First-principles data

InS (space group No. 139) | DFT-PBEsol | density of states within about 0.2 eV of the Fermi energy 0.111 states/eV per atom
Zr₂SbS (space group No. 160), using the Ti₂SbS cell parameters | DFT-PBEsol | density of states within about 0.2 eV of the Fermi energy 0.465 states/eV per atom | mean carrier speed at the Fermi energy 6.064 10⁵ m/s | direction-averaged Drude plasma frequency 5.435 eV | bare in-plane plasma frequency ω_p,ab 5.401 eV | ħω_p,c 5.502 eV | orientationally averaged ρλ figure of merit 11.16 10⁻¹⁶ Ω m²
Ni₃Ag (space group No. 221) | DFT-HSE06 | density of states within about 0.2 eV of the Fermi energy 0.627 states/eV per atom | spin polarisation near the Fermi level -63.03 % | C44 98.52 GPa | max. atomic spin moment m_s 0.774 Bohr magnetons
YRh₂Sn (space group No. 139), applied [110]–[001] shear of +4.5% | r2SCAN+D3(BJ) | density of states within about 0.2 eV of the Fermi energy 0.361 states/eV per atom | mean carrier speed at the Fermi energy 5.815 10⁵ m/s | E_strain 8.069 meV per atom | shearing stress (τ) 3.241 GPa
Ti₅Fe (space group No. 123) | DFT-HSE06 | density of states within about 0.2 eV of the Fermi energy 0.744 states/eV per atom | Voigt–Reuss–Hill shear modulus 76.29 GPa | modulus of elasticity (Hill average) 193.4 GPa | C11 276.7 GPa | C12 58.11 GPa | C13 94.34 GPa
SnCdSeTe (space group No. 6), using the SnGeSeTe cell parameters | DFT-HSE06 | density of states within about 0.2 eV of the Fermi energy 0.102 states/eV per atom
TaPt (space group No. 123) | rMS-RPBEl | density of states within about 0.2 eV of the Fermi energy 0.518 states/eV per atom | mean carrier speed at the Fermi energy 6.687 10⁵ m/s
AgPd₅Al₄ (space group No. 123) | DFT-HSE06 | density of states within about 0.2 eV of the Fermi energy 0.240 states/eV per atom
LaMg₂Cu₂ (space group No. 139) | DFT-PBEsol | density of states within about 0.2 eV of the Fermi energy 0.647 states/eV per atom
TaAuCuZn (space group No. 216), using the HfAuCuZn cell parameters | rMS-RPBEl | density of states within about 0.2 eV of the Fermi energy 0.447 states/eV per atom | mean carrier speed at the Fermi energy 4.657 10⁵ m/s
SrSn₅ (space group No. 191) | DFT-r2SCAN (remark: doubtful) | density of states within about 0.2 eV of the Fermi energy 0.459 states/eV per atom
BaAlZn₂ (space group No. 225) | MN15-L (remark: doubtful) | density of states within about 0.2 eV of the Fermi energy 0.355 states/eV per atom
Li₂Ga (space group No. 63), uniaxial strain ∥ [010]: +2% | LDA (VWN) | density of states within about 0.2 eV of the Fermi energy 0.241 states/eV per atom
Hf₃Te₂ (space group No. 139), ε_biax = +1.5% in the (001) plane, all other strains zero | r2SCAN-L | density of states within about 0.2 eV of the Fermi energy 0.509 states/eV per atom
CaNi₃ (space group No. 166) | PBEsol+U | density of states within about 0.2 eV of the Fermi energy 0.973 states/eV per atom | mean carrier speed at the Fermi energy 2.746 10⁵ m/s
ScZrW4 (space group F-43m), -2.25% biaxial strain in the (111) plane, other dimensions held | DFT-PBEsol | density of states within about 0.2 eV of the Fermi energy 0.625 states/eV per atom | E_strain 29.22 meV per atom | mean biaxial stress (tension positive) -12.18 GPa
SrAlF₆ (space group No. 225) | DFT (LDA) | density of states within about 0.2 eV of the Fermi energy 1.554 states/eV per atom | Voigt–Reuss–Hill shear modulus 17.58 GPa | modulus of elasticity (Hill average) 48.08 GPa | C11 150.0 GPa | C12 15.76 GPa | C44 3.76 GPa
ScCu₂In₃ (space group No. 191) | DFT (LDA) | density of states within about 0.2 eV of the Fermi energy 0.396 states/eV per atom
Heusler-type Mn₃Si, uniaxial strain ∥ [001]: -1.2% | DFT-PBEsol (remark: doubtful) | density of states within about 0.2 eV of the Fermi energy 1.006 states/eV per atom | mean carrier speed at the Fermi energy 1.789 10⁵ m/s | spin polarisation near the Fermi level 70.87 % | max. atomic spin moment m_s 2.184 Bohr magnetons | E_strain 0.980 meV per atom | stress along the uniaxial loading direction (positive for tension) -2.342 GPa [experimental value: unstrained Mn3Si (D0_3, Fm-3m): ordered moment = 0.19 μB (for Mn, 4.2 K, B/D sites)]
AuSeH (space group P-1) | rVV10 | density of states within about 0.2 eV of the Fermi energy 0.071 states/eV per atom
CaYAu₂Ga₄ (space group No. 38) | DFT-PBEsol | density of states within about 0.2 eV of the Fermi energy 0.234 states/eV per atom | Voigt–Reuss–Hill shear modulus 53.96 GPa | modulus of elasticity (Hill average) 135.0 GPa | polycrystalline Poisson's ratio ν (Hill average) 0.251 | polycrystalline longitudinal elastic wave velocity v_l 4.279 km/s | transverse sound velocity v_t of the polycrystalline aggregate 2.467 km/s
AlB2 (space group P6/mmm) | DFT (LDA) | density of states within about 0.2 eV of the Fermi energy 0.124 states/eV per atom
SrCu₄Ag (space group No. 216) | DFT-HSE06 | density of states within about 0.2 eV of the Fermi energy 0.501 states/eV per atom
Ti3SnH (space group Pm-3m) | DFT-PBEsol | density of states within about 0.2 eV of the Fermi energy 1.196 states/eV per atom | direction-averaged Drude plasma frequency 2.923 eV | orientationally averaged ρλ figure of merit 11.59 10⁻¹⁶ Ω m²
CoPdCu₂In (space group No. 156) | AM05 (remark: not the ground state) | density of states within about 0.2 eV of the Fermi energy 1.242 states/eV per atom | spin polarisation near the Fermi level -68.73 % | max. atomic spin moment m_s 1.542 Bohr magnetons
fcc Cu, uniaxial strain ∥ [001]: -1% | HISS | density of states within about 0.2 eV of the Fermi energy 0.209 states/eV per atom | mean carrier speed at the Fermi energy 15.57 10⁵ m/s
In₂B₂AsSb₃ (space group No. 25) | DFT-r2SCAN | density of states within about 0.2 eV of the Fermi energy 0.129 states/eV per atom
V₄GaC₂P (space group No. 187) | optB88-vdW | density of states within about 0.2 eV of the Fermi energy 0.558 states/eV per atom
Hf₄N (space group No. 221), uniaxial strain ∥ [001]: -1.5% | DFT-r2SCAN | density of states within about 0.2 eV of the Fermi energy 0.844 states/eV per atom | E_strain 2.300 meV per atom | stress along the uniaxial loading direction (positive for tension) -2.669 GPa
KLiHgF₆ (space group No. 149) | DFT-HSE06 | density of states within about 0.2 eV of the Fermi energy 0.934 states/eV per atom
ZrTiIr (space group No. 74) | HISS | density of states within about 0.2 eV of the Fermi energy 0.519 states/eV per atom
HfPtAg₂ (space group No. 139), using the HfPtPd₂ cell parameters | DFT-r2SCAN | density of states within about 0.2 eV of the Fermi energy 0.403 states/eV per atom | mean carrier speed at the Fermi energy 5.061 10⁵ m/s | direction-averaged Drude plasma frequency 4.748 eV | bare in-plane plasma frequency ω_p,ab 5.355 eV | ħω_p,c 3.207 eV | orientationally averaged ρλ figure of merit 15.08 10⁻¹⁶ Ω m²